Simulation summary

HgZn2S2Se (P3m1, #156) / TASK / CBM effective mass 0.16 m0
CrMnP2 (Pnnm, #58) / DFT-PBEsol / ρ_calc 5.940 g/cm3 / average distance from each atom to its closest neighbor 2.280 Å / unit cell dimension a 5.244 Å / cell length b 5.783 Å / unit-cell parameter c 3.114 Å / average of the 6 shortest interatomic distances from the P site 2.288 Å
AgInAsCl (P3m1, #156) / DFT (LDA) / mean atomic volume 27 Å^3/atom
cubic sodium thioantimonate / DFT-PBEsol / total (electronic + ionic) dielectric constant 13